First-principles data

* rutile GeO2 [P42/mnm], Cr on Ge's site, charge +1, spin 1/2, about D2h symmetry, nucleus: Ge with 6 O at 1.87 to 1.96 Å, 3.46 Å from the atom with the most spin, mean of 4 alike: HSE06 (remark: the isotropic part lacks core polarization) a_iso(⁷³Ge) -3.14 MHz, ⁷³Ge anisotropic hf coupling A_aniso (A∥ = A_iso + 2A_aniso) -0.25 MHz
* Ge (germanium), platinum on a lattice site (PtGe), at the measured lattice, charge -1, spin 1/2, about Cs symmetry, nucleus: Ge with 4 Ge at 2.45 Å, 6.2 Å from the atom with the most spin, mean of 2 alike: r2SCAN on HSE06 geometries (remark: sensitive to the k-mesh; rough, as it's sensitive to the k-mesh; the isotropic part lacks core polarization) a_iso(⁷³Ge) -14.0 MHz, ⁷³Ge anisotropic hf coupling A_aniso (A∥ = A_iso + 2A_aniso) -2.12 MHz